First-principles data

crystal	symmetry	case	theory	remark	result
MgCd2SeTe2	P3m1	neutral H interstitial, 36-atom cell	r2SCAN50	-	computed gap between filled and empty levels 2.216 eV; net spin moment of the cell 1 μB; largest spin moment on one atom 0.102 μB
chalcopyrite zinc germanium arsenide	-	Zn-site Re (Re_Zn), 1 in 8	AM05	-	computed gap between filled and empty levels 0.000 eV
cubic antiperovskite Ca3SiO	-	Si-site Ge (Ge_Si), 1 in 7	DFT (PBEsol)	-	computed gap between filled and empty levels 0.000 eV
In6Ga2As7Sb	Cm	neutral Sb-on-In antisite (site 3 of 6), 48-atom cell	HSE06 hybrid DFT	-	computed gap between filled and empty levels 0.000 eV
In5GaAs3Sb3	Pmm2, No. 25	-	r2SCAN meta-GGA	-	computed gap between filled and empty levels 0.000 eV
BeCdHg6Se8	P-42m	-	r2SCAN meta-GGA	-	computed gap between filled and empty levels 0.055 eV
iron(II) selenate (FeSeO4)	Pmn21, No. 31	O-site N (N_O) (site 1 of 3), 12.5% N	DFT (PBEsol)	not the ground state	computed gap between filled and empty levels 0.000 eV
CaCuW2O8	P-1, No. 2	neutral H in an interstitial position (H_i), 36-atom cell	HSE06 hybrid DFT	-	computed gap between filled and empty levels 0.534 eV; net spin moment of the cell 2 μB; largest spin moment on one atom 0.752 μB
In3Al3As2Sb4	Cm, No. 8	neutral Al monovacancy (V_Al) (next to 2 As and 2 Sb), 36-atom cell	DFT-LDA	-	computed gap between filled and empty levels 0.000 eV
GeAs2Te4	R-3m	V substituting for Te (3-fold site), 1 in 16	PBEsol+SOC	doubtful: the moment doesn't fit the electron count, so bands are partly filled on this k-mesh	computed gap between filled and empty levels 0.000 eV
Si2CN4	Pc, No. 7	N-site Te (Te_N) (3-fold site), 1 in 16	MS-PBEl	-	computed gap between filled and empty levels 1.336 eV
Ga4Al3P3Sb4	R3m, No. 160	-	GAM	-	computed gap between filled and empty levels 0.000 eV
palmierite-type Ba3Nb2O8	-	Nb-site Rh (Rh_Nb), 1 in 4	HSE06 hybrid DFT	-	computed gap between filled and empty levels 2.599 eV
HgPo	P3121	Al substituting for Hg, 1 in 12	SCAN	-	computed gap between filled and empty levels 0.000 eV
CuInCl4	I-4, No. 82	In-site Al (Al_In), 20% Al	DD-r2SCANH	-	computed gap between filled and empty levels 4.213 eV
2H-WSe2	P63/mmc	Rh substituting for W, 12.5% Rh	HSE06+D3(BJ)	-	computed gap between filled and empty levels 0.000 eV
post-perovskite magnesium metasilicate	-	Si-site Cr (Cr_Si), 16.7% Cr	r2SCAN meta-GGA	-	computed gap between filled and empty levels 0.670 eV
Al4P3As	Amm2, No. 38	neutral P monovacancy (V_P) (site 1 of 4), 32-atom cell	DFT (PBEsol)	-	computed gap between filled and empty levels 0.000 eV
CoAsO4	Pnc2	neutral Co-on-As antisite, 48-atom cell	DD-PBE0	-	computed gap between filled and empty levels 1.103 eV; net spin moment of the cell 2 μB; largest spin moment on one atom 0.422 μB
HgZn3STe3	P3m1, No. 156	neutral Zn on the Te site (Zn_Te) (next to 4 Zn), 32-atom cell	MS0	-	computed gap between filled and empty levels 0.000 eV
PdCo2Ta4Se12	-	neutral Se monovacancy (V_Se) (site 6 of 6) in a sheet, 38-atom cell	DFT (PBEsol)	-	computed gap between filled and empty levels 0.032 eV
InAl2As2Sb	P3m1, No. 156	In-site Zn (Zn_In) (next to 1 As and 3 Sb), 1 in 8	N12	doubtful: the moment doesn't fit the electron count, so bands are partly filled on this k-mesh	computed gap between filled and empty levels 0.000 eV
TiSi3C4	P3m1, No. 156	Ti-site Ta (Ta_Ti) (site 2 of 2), 25% Ta	r2SCAN+D3(BJ)	-	computed gap between filled and empty levels 0.000 eV
SnGe12Si3	Pm, No. 6	neutral Si monovacancy (V_Si) (site 3 of 3), 32-atom cell	HSE06 hybrid DFT	-	computed gap between filled and empty levels 0.000 eV